Simulation summary

| Compound | Symmetry | System | Theory | Remark | Energy of formation [eV/atom] |
|---|---|---|---|---|---|
| Zr2WMo | P4mm | - | SCAN | doubtful: it includes the strain energy of another functional's geometry | 0.04 |
| TaTiCo2 intermetallic | Pmmm, orthorhombic | Pmmm-ordered | PBEsol | doubtful | -0.26 |